Crystal  Case  Theory  Remark  Result
a-HfO2 with a surface OH coverage of 6.7 per nm²  reaction O-H* + GaMe3 → O-GaMe2* + CH4 (GaMe3 = trimethylgallium) at a full inhibitor layer of (dimethylamino)trimethylsilane (bound by SiMe3(NMe2) + H* → SiC3H9* + C2H7N; 2.5 per nm²), 1.19 nm² cell  ωB97M-V//r2SCAN+rVV10  not checked against measurements; one patch of a glass that a learned potential made  transition-state energy (relative to the separated reactants) -0.11 eV; activation barrier (from the adsorbed state) 0.79 eV; shift of the transition-state energy by the inhibitor (inhibited less uninhibited surface, each at its best site) 0.26 eV; reaction energy (from the separated reactants to the adsorbed products) -1.72 eV; reaction energy (from the separated reactants to the separated products) -1.64 eV
clean (100) surface of TiN  reaction Mo(cht)(CO)3 → Mo(cht)(CO)2* + CO* (and then CO leaves to the gas; Mo(cht)(CO)3 = tricarbonyl(cycloheptatriene)molybdenum) at a full inhibitor layer of ethanol (bound by EtOH → C2H5O* + ½ H2; 6.7 per nm²), 1.78 nm² cell  r2SCAN+rVV10  not checked against measurements; a higher saddle may lie on the way; from a constrained structure, not a true saddle; its electronic state is in doubt  activation barrier (from the adsorbed state) 2.31 eV
methylated amorphous SiO2 (a model of SiOCH), with 2.8 Si-CH3 and 1.4 OH per nm², carrying the product of O-H* + Mo(cht)(CO)3 → O-Mo(CO)3(cht·H)*  reaction Mo(CO)3(cht·H)* + H2 → MoH(CO)3* + cht·H2, 1.45 nm² cell, gas at 10 Pa  transition-state theory on r2SCAN+rVV10  not checked against measurements; a higher saddle may lie on the way; one patch of a glass that a learned potential made; the precursor's own reaction is doubtful; the slab may have a lower form; with estimated vibrations  log10 of the net rate per site in s⁻¹, ignoring competing reactions (150 °C) -9.7; log10 of the net rate per site in s⁻¹, ignoring competing reactions (250 °C) -7.4; log10 of the net rate per site in s⁻¹, ignoring competing reactions (350 °C) -5.9; log10 of the net rate per site in s⁻¹, ignoring competing reactions (450 °C) -4.8
W (110), bare  H2O adsorbed on a full inhibitor layer of (diethylamino)trimethylsilane (bound by SiMe3(NEt2) → SiC7H18N* + ½ H2; 2.0 per nm²), 1.48 nm² cell  optB88-vdW//r2SCAN+rVV10  r2SCAN+rVV10 missed its lab check on layers' densities and losses  molecular adsorption energy (negative if bound) -0.25 eV
bare Cu(111)  reaction Ru(tmm)(CO)3 → Ru(tmm)(CO)2* + CO* (Ru(tmm)(CO)3 = tricarbonyl(trimethylenemethane)ruthenium) at a full inhibitor layer of benzotriazole (bound by benzotriazole → C6H4N3* + ½ H2; 4.7 per nm²), 1.48 nm² cell, gas at 10 Pa  transition-state theory on r2SCAN+rVV10  not checked against measurements; a surface atom is drawn up, over an unknown barrier; from a constrained structure, not a true saddle; with estimated vibrations  log10 of the prefactor of the reaction from the adsorbed state in s⁻¹ (250 °C) 12.6; log10 of the rate constant of the reaction from the adsorbed state in s⁻¹ (250 °C) -17.3; log10 of the reaction probability per collision (250 °C) -31.6
bare Ru(0001)  reaction Ru(EtCp)2 → C14H17Ru* + H* (by C-H scission; Ru(EtCp)2 = bis(ethylcyclopentadienyl)ruthenium) at a full inhibitor layer of imidazole (bound by imidazole → C3H3N2* + ½ H2; 4.4 per nm²), 1.57 nm² cell  optB88-vdW//r2SCAN+rVV10  not checked against measurements; the inhibitors move aside, over an unknown barrier; the top may be a constrained point on the way into the layer  transition-state energy (relative to the separated reactants) 1.12 eV; activation barrier (from the adsorbed state) 2.08 eV; shift of the transition-state energy by the inhibitor (inhibited less uninhibited surface, each at its best site) 2.80 eV